H₂* + Br* → HBr* + H* on Mo(110) predosed to 6.2 Br per nm², 1.12 nm² cell by rev-vdW-DF2 (remark: not checked against measurements) -> reaction energy (each species adsorbed separately) 1.27 eV
surface reaction CHCCH_ads → CHC_ads + CH_ads over Rh(211) by RPBE//rev-vdW-DF2 (remark: not checked against measurements) -> reaction energy (each species adsorbed separately) -0.56 eV
amorphous Si₂N₂O surface with 1.7 NH₂/nm², 3.4 OH/nm² and 3.4 NH/nm², etch step (*NH)(*O)SiF2 + HCl(g) → (*O)SiClF2···*NH2 (HCl adding across the Si-N back bond; once the site has reacted with 1 HF), at the Si that starts bonded to F at 1.58, F at 1.60, O at 1.62 and N at 1.68 Å, 1.18 nm² cell by HSE06-D3(BJ)//r2SCAN+rVV10 (remark: not checked against measurements; its edge-sharing tetrahedra may be unusually reactive; one patch of a glass that a learned potential made; one site of one small amorphous model; other bonds change too; the surface is metastable, as it has a lower form) -> reaction energy (from the separated reactants to the product) -0.35 eV
OH-terminated amorphous HfO₂ (6.7 OH nm⁻²), reaction O-[C3H9Si]* + Hf(NMe2)4 → O-Hf(NMe2)3* + [C3H9Si]NMe2 (Hf(NMe2)4 = tetrakis(dimethylamido)hafnium) at a full inhibitor layer of chlorotrimethylsilane (bound by SiMe3Cl + H* → SiC3H9* + HCl; 2.5 per nm²), less one molecule per cell,, 1.19 nm² cell by optB88-vdW//r2SCAN+rVV10 (remark: not checked against measurements; one patch of a glass that a learned potential made; other bonds change too) -> reaction energy (from the separated reactants to the adsorbed products) -1.58 eV, reaction energy (from the separated reactants to the separated products) -0.66 eV
the reaction Al(CH3)2Cl* → Al(CH3)2* + Cl* on Al-terminated θ-CuAl2(001) precovered with 10.9 N per nm², 1.46 nm² cell by r2SCAN+rVV10//rev-vdW-DF2 (remark: this method puts whole depositions too far uphill; the surface itself rearranges; may include a further rebuilding of the surface) -> reaction energy (each species adsorbed separately) 0.82 eV
Ru(C₂H₅)Cl(CO)₃ + H → RuCl(CO)₃ + C₂H₆ reaction with all species adsorbed on Ru(0001) by RPBE//rev-vdW-DF2 (remark: this method puts whole depositions too far uphill; a ligand is bound by another atom than usual) -> reaction energy (each species adsorbed separately) -0.57 eV
bare copper(111), reaction [C2H5O]* + Hf(MeCp)2Me(OMe) → Me* + [C2H5O]Hf(MeCp)2(OMe) (Hf(MeCp)2Me(OMe) = methoxo(methyl)bis(methylcyclopentadienyl)hafnium) at a full inhibitor layer of ethanol (bound by EtOH → C2H5O* + ½ H2; 4.7 per nm²), 1.48 nm² cell by rev-vdW-DF2//r2SCAN+rVV10 (remark: not checked against measurements) -> reaction energy (from the separated reactants to the adsorbed products) -1.02 eV
CH₂OH* → HCHO* + H* on N/Ti-terminated TiN(100) by r2SCAN+rVV10//rev-vdW-DF2 (remark: not checked against measurements) -> reaction energy (each species adsorbed separately) -0.08 eV
MoO₂Br₂* → MoO₂Br* + Br* on the Si-terminated Mo₃Si(110) surface by optB88-vdW//rev-vdW-DF2 (remark: this method puts whole depositions too far uphill) -> reaction energy (each species adsorbed separately) 0.06 eV
GaN(0001), with OH on three in four of the top Ga atoms and H2O on the rest, reaction O-H* + MoO2Cl2 → O-MoO2Cl* + HCl (first ligand exchange), 1.05 nm² cell by r2SCAN+rVV10 (remark: not checked against measurements; the polar slab has an unscreened field) -> reaction energy (from the separated reactants to the separated products, at the best site found) -0.89 eV
hydrogenated amorphous silicon carbonitride (SiCN:H) with 39% H (modelled as Si36N22C28H54), reaction Si-H + HF → Si-F + H2 of one molecule with one Si-H bond, at one 1.47 Å bond picked as typical, with the attacked Si bonded to 1 H and 3 N, and the leaving H to 1 Si by rev-vdW-DF2 on r2SCAN+rVV10 geometries (remark: the same calculation in r2SCAN+rVV10 missed its lab check on reaction energies; the glass is a bond-switching model) -> reaction energy (from the free gas and the empty glass, with the by-product removed to the gas, negative if favourable) -1.38 eV
H-terminated Si(110) (one H per surface Si atom), etch step (*Si)(*SiH)2SiH + H(g) → (*SiH)2SiH2 + *Si• (H• breaking the Si-Si back bond), 1.25 nm² cell by r2SCAN+rVV10 (remark: not checked against measurements) -> reaction energy (from the separated reactants to the product) -0.94 eV
Al–F scission on Al/Co-terminated CoAl(110) (*Al(N(CH₃)₂)F → *Al(N(CH₃)₂) + *F) by rev-vdW-DF2 (remark: this method puts whole depositions too far uphill) -> reaction energy (each species adsorbed separately) 0.86 eV
SiClI₃* → SiClI₂* + I* on the Si-terminated NbSi₂(101̄2) surface by r2SCAN+rVV10//rev-vdW-DF2 (remark: not checked against measurements) -> reaction energy (each species adsorbed separately) -1.66 eV
the reaction CCHCH2CCCH2CH2CO* + O* → CCHCHCCCH2CH2CO* + OH* on Ir(211) by r2SCAN+rVV10//rev-vdW-DF2 (remark: not checked against measurements) -> reaction energy (each species adsorbed separately) -0.26 eV
surface reaction CHCCHO_ads → HCO_ads + CHC_ads over Co(0001) by rev-vdW-DF2 (remark: not checked against measurements) -> reaction energy (each species adsorbed separately) 0.35 eV
(111) face of germanium capped with hydrogen atoms, reaction SnH4(g) + H* → SnH3* + H2(g) (exchange with a surface group; the two bonds swap partners) at a surface Ge atom, 1.25 nm² cell by HSE06-D3(BJ)//r2SCAN+rVV10 (remark: not checked against measurements; other bonds change too; the product isn't quite the equation's) -> reaction energy (from the separated reactants to the separated products) 0.21 eV, reaction energy (from the separated reactants to the adsorbed products, before desorption) 0.16 eV, desorption energy of the gaseous product 0.06 eV
clean Si(001)-(2×1), reaction PH3(g) → PH2* + H* (dissociative adsorption; PH2 goes to the Si atom and H to the Sb atom) at the two atoms of one dimer (bare Si and bare Sb), 2.36 nm² cell by HSE06-D3(BJ)//r2SCAN+rVV10 (remark: not checked against measurements; its electronic state is in doubt) -> reaction energy (from the separated reactants to the product) -0.72 eV
the reaction CH2CHCH* → CHCHCH* + H* on Si-terminated C54-TiSi2(111) by rev-vdW-DF2 (remark: not checked against measurements) -> reaction energy (each species adsorbed separately) -0.04 eV
otherwise hydrogen-covered silicon (001)-(2×1) surface with a germanium top layer, reaction SiH2* → Si* + H2(g) (elimination from an adsorbed fragment; the group's H leaves with one of its own H atoms) bridging neighbouring atoms of two dimers in one row (Ge and Ge), 2.36 nm² cell by ωB97M-V//r2SCAN+rVV10 with a CCSD(T) cluster correction (remark: not checked against measurements) -> reaction energy (to the separated products) 1.32 eV, reaction energy (to the adsorbed products, before desorption) 1.30 eV, desorption energy of the gaseous product 0.02 eV
amorphous hydrogenated silicon carbonitride (a-SiCN:H) containing 21 at.% hydrogen (Si₄₆N₃₂C₂₆H₂₈ model), reaction Si-C + NH3 → Si-NH2 + H-C of one molecule with one Si-C bond, at one 1.96 Å bond picked for a low transition state, with the attacked Si bonded to 1 H and 3 C, and the leaving C to 4 Si at angles of 87°, 99° and 117° to the bond by r2SCAN+rVV10 (remark: this method missed its lab check on reaction energies; the glass is a bond-switching model; this glass's gap and easiest reactions may be those of defects) -> reaction energy (from the free gas and the empty glass, negative if favourable) -0.69 eV
hydroxylated α-Al2O3(0001), with 15.3 bridging OH per nm², reaction O-SiMe3* + TiCl4 → O-TiCl3* + SiMe3Cl (inhibitor's displacement; following O-H* + SiMe3(NMe2) → O-SiMe3* + HNMe2; the grafted Si is bonded to one O of the surface), 1.37 nm² cell by RPBE//r2SCAN+rVV10 (remark: not checked against measurements; other bonds change too) -> reaction energy (from the separated reactants to the separated products) -0.53 eV, reaction energy (from the separated reactants to the adsorbed products, before desorption) -0.44 eV, desorption energy of the gaseous product -0.09 eV
reaction Mo(cyclo[CCHCHCHCH])(Cp)* → Mo(Cp)* + cyclo[CCHCHCHCH]* on Si-terminated tetragonal MoSi2(112) by optB88-vdW//rev-vdW-DF2 (remark: this method puts whole depositions too far uphill) -> reaction energy (each species adsorbed separately) -0.96 eV
α-cristobalite SiO₂(101) at a coverage of 4.9 Cl nm⁻², reaction Mo(CO)6 → Mo(CO)5* + CO, 1.63 nm² cell by HSE06-D3(BJ)//r2SCAN+rVV10 (remark: not checked against measurements) -> reaction energy (from the separated reactants to the adsorbed products) 0.72 eV, reaction energy (from the separated reactants to the separated products) 0.90 eV, desorption energy of the gaseous product 0.18 eV
bare tungsten(110), reaction APTES → Si(OEt)2(C3H8N)* + OEt* (APTES = (3-aminopropyl)triethoxysilane), 1.13 nm² cell by optB88-vdW//r2SCAN+rVV10 (remark: not checked against measurements) -> reaction energy (from the separated reactants to the adsorbed products, with the surface annealed) -3.63 eV
SiH₂* ⟶ SiH* + H* at the Si-terminated (011) facet of IrSi (lattice constants b < a < c) by RPBE//rev-vdW-DF2 (remark: not checked against measurements) -> reaction energy (each species adsorbed separately) -0.07 eV
amorphous Si3N4 with 4.3 NH2 and 4.3 NH per nm², reaction N-H* + AlEt3 → N-AlEt2* + C2H6 (AlEt3 = triethylaluminium), 1.16 nm² cell by rev-vdW-DF2//r2SCAN+rVV10 (remark: not checked against measurements; its edge-sharing tetrahedra may be unusually reactive; one patch of a glass that a learned potential made; the slab has a lower form) -> reaction energy (from the separated reactants to the adsorbed products) -1.74 eV, reaction energy (from the separated reactants to the separated products) -1.54 eV, reaction energy (from the separated reactants to the separated products, with the surface annealed) -2.26 eV, desorption energy of the gaseous product 0.20 eV
organosilicate glass (SiCOH) with CH2 as a quarter of its bridges (modelled as Si32C16O48H32), reaction Si-C + H2O → Si-OH + H-C of one molecule with one Si-C bond, at one 1.86 Å bond picked for a low transition state, with the attacked Si bonded to 3 O and 1 C, and the leaving C to 2 H and 2 Si at angles of 110°, 110° and 112° to the bond by r2SCAN+rVV10 (remark: this method missed its lab check on reaction energies; the glass is a bond-switching model) -> reaction energy (from the free gas and the empty glass, negative if favourable) -0.93 eV
HCl* + * → Cl* + H* on Si-terminated CoSi₂(111), with * a surface site by r2SCAN+rVV10//rev-vdW-DF2 (remark: not checked against measurements) -> reaction energy (each species adsorbed separately) -1.38 eV
a-SiBCN containing 8 at.% H (Si₂₈B₂₄N₅₄C₈H₁₀ cell), reaction Si-N + H2 → Si-H + H-N of one molecule with one Si-N bond, at one 1.82 Å bond picked for a low transition state, with the attacked Si bonded to 4 N, and the leaving N to 1 B and 2 Si at angles of 78° and 136° to the bond by PBE0-D3(BJ) on r2SCAN+rVV10 geometries (remark: the same calculation in r2SCAN+rVV10 missed its lab check on reaction energies; the glass is a bond-switching model; other bonds change too; this glass's gap and easiest reactions may be those of defects; the molecule splits at another bond first) -> reaction energy (from the free gas and the empty glass, negative if favourable) 0.04 eV
δ-Ni₂Si(100) (axes b < a < c), Ni-terminated: cyclo[C(CH₂CH₃)CH₂CH₂CH₂CH]* → cyclo[C(CH₂CH₃)CH₂CH₂CHCH]* + H* by optB88-vdW//rev-vdW-DF2 (remark: not checked against measurements) -> reaction energy (each species adsorbed separately) 0.44 eV
the reaction SiH2OC(CH3)(CHC(CH3)(O))* → SiHOC(CH3)(CHC(CH3)(O))* + H* on Ru/Si-terminated CsCl-type RuSi(110) by optB88-vdW//rev-vdW-DF2 (remark: not checked against measurements) -> reaction energy (each species adsorbed separately) 0.18 eV